Simulation summary

CaRhBi(010) [Pnma, no. 62], 9.3-Å-thick slab
functional: PBEsol
DOS within ~0.2 eV of E_F: 0.694 states/eV per atom

InGaSe3 [P21/m, no. 11], nanosheet, 2-layer
functional: HSE06+D3(BJ)
theoretical bandgap energy: 1.94 eV